{"compound": "Ga4S3Te3", "space_group": "Immm", "system": "at 2 GPa", "method": "DFT (r2SCAN)", "distance from S to its farthest first-shell neighbor [Å]": 2.814, "relative volume change [%]": -3.456}
{"compound": "Sr2MgWO6", "space_group": "P4/mbm", "method": "DFT (PBEsol)", "V/N [Å^3/atom]": 12.6}